{"formula": "ZrTi4Mn", "sg": "C2/m", "case": "(110) surface, 7.8 Å film", "xc": "optPBE-vdW", "remark": "doubtful: the cells may differ in a second way, such as a distortion that only some of them made, so their differences needn't come from the stated change", "electronic DOS in a window of about ±0.2 eV centered on the Fermi energy [states/eV per atom]": 1.479}
{"formula": "Co4Al3Ga5", "sg": "P-43m", "xc": "PBEsol+DMFT", "highest long-lived on-site d-electron moment in the paramagnetic (PM) phase [Bohr magnetons]": 0.142, "largest instantaneous d-shell magnetic moment [Bohr magnetons]": 1.333, "ratio of the quasiparticle effective mass to the band mass": 1.294}
{"formula": "Hg4SSe2Te", "sg": "I-42m", "case": "point defect V_Se^{0}, 32 atoms per supercell, pure elements as reference", "xc": "PBEsol", "defect formation enthalpy ΔH_f [eV]": 1.47}
{"formula": "Cu5Ge", "sg": "Cmmm", "xc": "AM05", "electronic DOS in a window of about ±0.4 eV centered on the Fermi energy [states/eV per atom]": 0.318}
{"formula": "Mg3Y4Ru2(1 1 0)", "sg": "P2/m", "case": "13.6 Å thick film", "xc": "PBEsol", "γ_surf [J m⁻²]": 1.26}
{"formula": "potassium hexafluorophosphate", "sg": "R-3", "case": "point defect O_F, 16.7% O doping", "xc": "optB88-vdW", "calculated width of the largest electronic gap close to E_F [eV]": 5.400, "calculated occupied-unoccupied gap [eV]": 0.664}
{"formula": "Ta3Nb3Pt2(10-10)", "sg": "R32", "case": "4.2 Å thick film", "xc": "HSE03", "electronic DOS in a window of about ±0.2 eV centered on the Fermi energy [states/eV per atom]": 0.759}
{"formula": "InGa3N3As", "sg": "Cm", "xc": "PBEsol", "electronic DOS in a window of about ±0.4 eV centered on the Fermi energy [states/eV per atom]": 0.072}
{"formula": "Y2AuIn8", "sg": "P4/mmm", "case": "point defect V_In^{0} (site 1 of 3), 33-atom simulation cell", "xc": "r²SCAN+D3(BJ)-ATM", "electronic DOS in a window of about ±0.4 eV centered on the Fermi energy [states/eV per atom]": 0.371}
{"formula": "TmPtSb", "sg": "F-43m", "xc": "PBEsol", "electronic DOS in a window of about ±0.4 eV centered on the Fermi energy [states/eV per atom]": 2.478, "spin polarization around the Fermi energy [%]": -82.53, "maximum local spin moment [Bohr magnetons]": 1.526}
{"formula": "CoAuCu4Sn6(10-10)", "sg": "P-3m1", "case": "7.1 Å thick film", "xc": "HSE06", "remark": "doubtful: it includes the strain energy of another functional's geometry", "γ_surf [J m⁻²]": 0.94}
{"formula": "MoCuAl2", "sg": "Cmmm", "case": "point defect N_i^{0}, 32 atoms per supercell, pure elements as reference", "xc": "r²SCAN+rVV10", "defect formation enthalpy ΔH_f [eV]": -0.09}
{"formula": "Ge7C", "sg": "P-43m", "xc": "GFN1-xTB (tight binding)", "electronic DOS in a window of about ±0.4 eV centered on the Fermi energy [states/eV per atom]": 0.137, "shear modulus (VRH average) [GPa]": 36.51, "aggregate Young's modulus Y (VRH) [GPa]": 95.66, "highest zone-center phonon frequency of the computed cell [1/cm]": 311.0, "mixing enthalpy (reference states: C and Ge, both in space group Fd-3m) [meV/atom]": 428.7, "Poisson's ratio (Hill)": 0.310}
{"formula": "InTeS(0 1 0)", "sg": "Cmcm", "case": "13.8 Å thick film", "xc": "HSE12s+SOC", "work function Φ [eV]": 6.18}
{"formula": "Re3Ru(1 0 0)", "sg": "Imm2", "case": "8.2 Å thick film", "xc": "r²SCAN", "mean NN distance [Å]": 2.567, "film thickness (nucleus to nucleus) [Å]": 6.730, "minimum nearest-neighbour distance [Å]": 2.532}
{"formula": "Heusler Co2MnGa", "case": "point defect Pb_Ga, sublattice concentration 1/8", "xc": "PBEsol", "remark": "doubtful", "net spin magnetic moment per cell [Bohr magnetons]": 33.65}
{"formula": "MgInAl", "sg": "P4/nmm", "case": "(100) surface, 9.3 Å film", "xc": "HSE12s", "remark": "doubtful", "electronic DOS in a window of about ±0.2 eV centered on the Fermi energy [states/eV per atom]": 0.369}
{"formula": "Si2GeSn", "sg": "R3m", "case": "neutral Si vacancy (next to 4 Ge), 32-atom cell, from the pure elements", "xc": "PBEsol", "defect formation enthalpy ΔH_f [eV]": 2.13}
{"formula": "silver indium telluride(0 1 0)", "sg": "Pna21", "case": "13.6 Å thick film", "xc": "r²SCAN+D3(BJ)-ATM", "EA [eV]": 4.04}
{"formula": "Sc3VO6", "sg": "R-3", "case": "Ti substituting for V (site 2 of 2), 1 in 4", "xc": "r²SCAN", "ΔE_sub [eV]": -1.41}
{"formula": "Na2TiTeO6", "sg": "R3", "case": "point defect V_Te^{0}, 40-atom simulation cell", "xc": "DSH", "calculated occupied-unoccupied gap [eV]": 4.103, "net spin magnetic moment per cell [Bohr magnetons]": 6, "maximum local spin moment [Bohr magnetons]": 0.823}
{"formula": "Al5P4Sb", "sg": "Cm", "case": "point defect V_Al^{0} (site 3 of 5), 50 atoms per supercell, pure elements as reference", "xc": "r²SCAN", "defect formation enthalpy ΔH_f [eV]": 3.42}
{"formula": "AgInBi(0 0 1)", "sg": "Immm", "case": "5.9 Å thick film", "xc": "r²SCAN", "work function Φ [eV]": 4.21}
{"formula": "Sc4IrAg3", "sg": "R-3m", "case": "point defect V_Ag^{0} (next to 3 Ag, 3 Ir and 8 Sc), 32-atom simulation cell", "xc": "PBEsol", "electronic DOS in a window of about ±0.4 eV centered on the Fermi energy [states/eV per atom]": 0.808}
{"formula": "KAuTe2", "sg": "P4/mbm", "xc": "revTPSS", "remark": "doubtful", "harmonic average of the effective mass of holes over crystal directions [m0]": 1.244}
{"formula": "La2AgIn3(11-20)", "sg": "P3m1", "case": "9.8 Å thick film", "xc": "r²SCAN", "work function Φ [eV]": 3.67}
{"formula": "Al3BN2P2", "sg": "P3m1", "case": "point defect O_i^{0}, 32-atom simulation cell", "xc": "HSE06", "electronic DOS in a window of about ±0.4 eV centered on the Fermi energy [states/eV per atom]": 0.058}
{"formula": "YTaN2", "sg": "Pnma", "case": "point defect Bi_Y, sublattice concentration 1/8", "xc": "HSE06", "electronic DOS in a window of about ±0.4 eV centered on the Fermi energy [states/eV per atom]": 0.114}
{"formula": "HfNbCN", "sg": "P4mm", "xc": "MACE-MPA-0 (machine-learned potential)", "second-order elastic constant C11 [GPa]": 523.4, "second-order elastic constant C12 [GPa]": 243.4, "second-order elastic constant C13 [GPa]": 145.7, "second-order elastic constant C33 [GPa]": 537.0, "second-order elastic constant C44 [GPa]": -56.62}
{"formula": "YSc4Hf", "sg": "Amm2", "case": "(010) surface, 9.8 Å film", "xc": "WC", "calculated bandgap energy [eV]": 0.00}
{"formula": "beta-Mn-type Mo3Al2C", "case": "point defect Co_Mo, sublattice concentration 1/12", "xc": "r²SCAN+rVV10", "electronic DOS in a window of about ±0.4 eV centered on the Fermi energy [states/eV per atom]": 0.587}
{"formula": "LuSBr", "sg": "Pmmn", "case": "P substituting for S, 1 in 8", "xc": "HSE06+D3(BJ)", "remark": "doubtful: it includes the strain energy of another functional's geometry", "ΔE_sub [eV]": 3.67}